Compound	Space group	System	Method	Cell volume per atom [Å3/atom]
TaVIr₂O₈	Immm	-0.5% isotropic strain within the (001) plane	PBEsol	10.6